Simulation summary

* MnNi2Al3, slab cut parallel to the (110) plane, about 8 Å thick, with Ga for the outermost Al: HSEsol computed band gap 0.00 eV